Computed values

HfZnIn [P63/mmc] / PBEsol / bulk modulus B$_0$: 112 GPa
CdAlPS [R3m] / PBEsol / bulk modulus B$_0$: 74 GPa
Sn$_2$SrCs$_2$Se$_2$S$_2$ [No. 12] / optB88-vdW / bulk modulus B$_0$: 21 GPa
ZnLaYAl [F-43m] / MACE-MPA-0 (machine-learned potential) / bulk modulus B$_0$: 53 GPa
PdCaH$_6$ [No. 166] / PET-MAD-S 1.6 (machine-learned potential) / bulk modulus B$_0$: 43 GPa
Zn$_2$K$_2$PAs [No. 187] / PBEsol / bulk modulus B$_0$: 38 GPa
BiCo$_2$Zr$_2$Sb [No. 115], superlattice, 1/1 stacking / PET-OMat-S (machine-learned potential) / bulk modulus B$_0$: 116 GPa
Ti4N2PAs [P-6m2] / PBEsol / bulk modulus B$_0$: 204 GPa